With HSE06 on r2SCAN geometries, we obtain for an O atom (bonded to 4 In at 2.15 to 2.28 Å) in amorphous InGaZnO_x (In/Ga/Zn molar ratio 4/1/1) (quenched structure 6, no defects) (remark: such values missed their lab check; a learned potential made the glass) an electric quadrupole coupling constant C_Q of the O-17 nucleus of -4.59 MHz.
With LAK on r2SCAN geometries, we obtain for an O atom (of a hydroxyl; neighbours Ga at 2.00 Å (which has 3 O), Zn at 2.07 Å (5 O), Zn at 2.23 Å (4 O); H at 0.986 Å; 0.99 Å from the defect) at interstitial H (charge -1; as a hydroxyl; nearest metals Zn at 2.4 Å, Ga at 2.4 Å, Ga at 2.4 Å, Zn at 2.5 Å and Ga at 2.6 Å) in amorphous GaZnO_x (Ga/Zn = 2/1) (remark: such values missed their lab check; a learned potential made the glass; metals trap two of the electrons; includes a lasting rearrangement of the glass) an electric quadrupole coupling constant C_Q of the O-17 nucleus of -5.09 MHz and an asymmetry η_Q of the quadrupole coupling tensor of 0.62.
Calculations on a surface Si atom (bonded to F and 3 O, and to N of the adsorbate; 1.4 Å below the adsorbate-free surface's top heavy atom) beside intact adsorbed 1,2,4-triazole on SiO2 (amorphous, 4.1 surface F per nm²) (surface coverage 0.69 nm⁻²) with r2SCAN on r2SCAN+rVV10 geometries (remark: one small patch, and a learned potential made the glass; the surface is metastable, as it has a lower form) yield a ground-state Bader charge of Si of 3.25 e and a Q_Bader of Si (final state, incl. core-hole charge) of 3.46 e.
Calculations on Y_Zr-Y_Zr in monoclinic zirconia (charge 0, atom: O with 1 O at 1.49 Å, 1 Zr at 2.21 Å and 1 Y at 2.23 Å, 2.2 Å from the defect) with r2SCAN ΔSCF (remark: such values missed their lab check) yield an O 1s core-level shift relative to the same site in the perfect crystal of 2.50 eV, an O 1s BE shift referenced to the mean over O sites in the pristine host of 2.28 eV, an initial-state contribution to the O 1s core-level shift relative to the same site in the perfect crystal of 2.29 eV and a final-state contribution to the O 1s core-level shift relative to the same site in the perfect crystal of 0.21 eV.